1T-vanadium(IV) selenide [P-3m1]; rVV10; net magnetization: 0.3 μB/atom
WReSe3Te [P3m1]; r²SCAN+rVV10; net magnetization: 0.1 μB/atom
Ru2CoPtNi2Al6 [I4mm]; SOGGA11; net magnetization: 0.0 μB/atom
PrNiO3 [R-3c]; PBEsol+SOC; net magnetization: 0.4 μB/atom